We ran r2SCAN meta-GGA on tetragonal Ta2W2Ti (I4mm, No. 107) and found that its theoretical density is 15.37 g/cm³, its mean distance to the closest neighbouring atom is 2.750 Å, its a is 3.238 Å, its c-axis lattice parameter is 16.02 Å and its ⟨dNN⟩ (Ti site, 8-fold coordination) is 2.811 Å.

We ran r2SCAN meta-GGA on rhombohedral Mg2CdHg4S7 (R3m, No. 160) and found that its theoretical density is 5.645 g/cm³, its mean distance to the closest neighbouring atom is 2.513 Å, its a is 4.139 Å, its c-axis lattice parameter is 70.67 Å and its ⟨dNN⟩ (S site, 4-fold coordination) is 2.532 Å.

When hexagonal Sc3Ga4Si2 (P-62m, No. 189) is calculated with r2SCAN meta-GGA, the theoretical density is 5.013 g/cm³, the mean distance to the closest neighbouring atom is 2.571 Å, the a is 6.823 Å, the c-axis lattice parameter is 3.861 Å and the Ga-site bond distance averaged over the first neighbor shell is 2.871 Å.

When rhombohedral Sb3AlPAs3 (R3m, No. 160) is calculated with DFT (PBEsol), the theoretical density is 4.634 g/cm³, the mean distance to the closest neighbouring atom is 2.580 Å, the a is 3.899 Å and the ⟨dNN⟩ (Sb site, 4-fold coordination) is 2.835 Å.

We ran r2SCAN meta-GGA on tetragonal Mg3Au2In (P4/mmm, No. 123) and found that its theoretical density is 8.363 g/cm³, its mean distance to the closest neighbouring atom is 2.876 Å, its a is 3.245 Å and its ⟨dNN⟩ (Au site, 13-fold coordination) is 2.990 Å.

When monoclinic Al7GaC2O8 (Cm, No. 8) is calculated with r2SCAN meta-GGA, the theoretical density is 3.025 g/cm³, the mean distance to the closest neighbouring atom is 1.809 Å, the a is 8.578 Å, the cell length b is 5.757 Å, the c-axis lattice parameter is 9.127 Å and the cell angle beta (conventional cell) is 90.16 deg.

When tetragonal MgCdS2 (P4/mmm, No. 123) is calculated with r2SCAN meta-GGA, the theoretical density is 4.355 g/cm³, the mean distance to the closest neighbouring atom is 2.674 Å, the a is 3.782 Å, the c-axis lattice parameter is 5.355 Å and the ⟨dNN⟩ (S site, 6-fold coordination) is 2.675 Å.

We ran DFT (PBEsol) on rhombohedral HgHfF6 (R-3, No. 148) and found that its theoretical density is 5.529 g/cm³, its mean distance to the closest neighbouring atom is 2.036 Å, its a is 5.870 Å, its c-axis lattice parameter is 14.89 Å and its ⟨dNN⟩ (F site, 2-fold coordination) is 2.144 Å.